Simulation summary

When the (010) surface of indium(I) bromide (space group Cmcm) (d$_{slab}$ = 6.0 Å) is calculated with PET-MAD-S 1.6 (machine-learned potential), the specific surface energy is 0.10 J/m².
We ran PET-MAD-S 1.6+D3(BJ) (machine-learned potential) on the (11$\bar{2}$0) surface of In$_4$AlP$_3$Sb$_2$ (space group R3m) (d$_{slab}$ = 8.6 Å) and found that its specific surface energy is 0.69 J/m².
We ran PET-OMat-S (machine-learned potential) on the (10$\bar{1}$0) surface of TiVC$_2$ (space group R$\bar{3}$m) (d$_{slab}$ = 4.3 Å) and found that its specific surface energy is 3.59 J/m².
As measured, CdO (Fm-3m) has a mean surface energy of 0.5 J/m² (rough surface enthalpy from heat of dissolution of powder, heat of solution calorimetry). We ran GGA-PBEsol on the (001) surface of cadmium oxide (space group P4$_2$/mnm) (d$_{slab}$ = 3.6 Å) and found that its specific surface energy is 0.85 J/m².
We ran WC on the (110) surface of ordered PbS$_{0.5}$Se$_{0.5}$ (space group P4/mmm) (d$_{slab}$ = 9.0 Å) (remark: doubtful: it includes the strain energy of another functional's geometry) and found that its specific surface energy is 0.31 J/m².
We ran r²SCAN on the (10$\bar{1}$0) surface of W$_2$AlN (space group P6$_3$/mmc) (d$_{slab}$ = 12.3 Å) (remark: doubtful: it includes the strain energy of another functional's geometry) and found that its specific surface energy is 2.59 J/m².
We ran PET-MAD-S 1.6 (machine-learned potential) on the (11-20) surface of Pb4SnSe5 (space group R-3m) (8.7 Å film) and found that its specific surface energy is 0.26 J/m².
We ran revPBE on the (11$\bar{2}$0) surface of ordered Ga$_{0.5}$Al$_{0.5}$P (space group P3m1) (d$_{slab}$ = 11.5 Å) (remark: doubtful: it includes the strain energy of another functional's geometry) and found that its specific surface energy is 0.64 J/m².
Experiment gives Cd (phase not stated) a mean surface energy of 0.67 J/m² (573 K). We ran GGA-PBE on the (001) surface of face-centered cubic cadmium (d$_{slab}$ = 6.8 Å) and found that its specific surface energy is 0.49 J/m².
We ran MACE-MPA-0 (machine-learned potential) on the (11-20) surface of Mg3ZnO4 (space group R-3m) (6.0 Å film) and found that its specific surface energy is 1.83 J/m².
We ran PET-OMat-S (machine-learned potential) on the (001) surface of MnP-type iridium monosilicide (d$_{slab}$ = 6.3 Å) and found that its specific surface energy is 1.93 J/m².
In experiments on Ti (P63/mmc), the mean surface energy is 1.7 J/m². When the (0001) surface of ω-titanium (d$_{slab}$ = 14.9 Å) is calculated with r²SCAN, the specific surface energy is 2.03 J/m².